With isotropic Eliashberg theory in PBEsol, we obtain for LiZr2Tc (space group Fm-3m) a superconducting critical temperature T$_{c}$ from the isotropic Eliashberg equations of 2.9 K. With isotropic Eliashberg theory in PBEsol, we obtain for cubic CaMg (space group Pm$\bar{3}$m) a superconducting critical temperature T$_{c}$ from the isotropic Eliashberg equations of 0.0 K. Calculations on rhombohedral Ba$_{2}$N (space group R$\bar{3}$m) with isotropic Eliashberg theory in PBEsol yield a superconducting critical temperature T$_{c}$ from the isotropic Eliashberg equations of 1.6 K. Calculations on tetragonal RhPd$_{2}$Be$_{2}$ (space group I4/mmm) with isotropic Eliashberg theory in PBEsol yield a superconducting critical temperature T$_{c}$ from the isotropic Eliashberg equations of 0.0 K. Calculations on Heusler Ru$_{2}$TiAl with isotropic Eliashberg theory in PBEsol yield a superconducting critical temperature T$_{c}$ from the isotropic Eliashberg equations of 1.6 K. Calculations on rock-salt LaTe (space group Fm-3m) with isotropic Eliashberg theory in PBEsol yield a superconducting critical temperature T$_{c}$ from the isotropic Eliashberg equations of 0.2 K. Experiment gives LaTe (Fm-3m) a superconducting temperature of 1.48 K (NaCl type). With isotropic Eliashberg theory in PBEsol, we obtain for tetragonal BaRuP (space group P4/nmm) a superconducting critical temperature T$_{c}$ from the isotropic Eliashberg equations of 0.0 K. With isotropic Eliashberg theory in PBEsol, we obtain for cubic ThPb (space group Fm$\bar{3}$m) a superconducting critical temperature T$_{c}$ from the isotropic Eliashberg equations of 0.0 K. With isotropic Eliashberg theory in PBEsol, we obtain for tetragonal NaTl$_{2}$Bi (space group P4/mmm) a superconducting critical temperature T$_{c}$ from the isotropic Eliashberg equations of 4.3 K. With isotropic Eliashberg theory in PBEsol, we obtain for orthorhombic ReRu (space group Pmma) a superconducting critical temperature T$_{c}$ from the isotropic Eliashberg equations of 1.5 K. Calculations on Ho5Tl3 (space group C2/m) with isotropic Eliashberg theory in PBEsol yield a superconducting critical temperature T$_{c}$ from the isotropic Eliashberg equations of 2.3 K.